| Crystal | Case | Method | Remark | s contribution to the local spin moment in the PAW sphere [electrons] | p contribution to the atom's net spin in its projector augmented-wave (PAW) sphere [electrons] |
|---|---|---|---|---|---|
| amorphous multicomponent oxide with In, Ga and Zn cations in a mole ratio of 1:3:6 | O atom (neighbours Ga at 1.90 Å (which has 3 O), Ga at 2.02 Å (5 O), Ga at 2.04 Å (4 O), Zn at 2.06 Å (4 O); 3.06 Å from the defect) at an O vacancy holding one H (charge 0; as H on metal; the missing O was bonded to 1 Ga and 3 Zn; nearest metals Zn at 1.8 Å, Zn at 2.0 Å, Ga at 2.2 Å, Zn at 2.5 Å and Zn at 3.2 Å) | HSE06 on r²SCAN geometries | a learned potential made the glass; this form is never the stable one in HSE06 | 0.008 | 0.046 |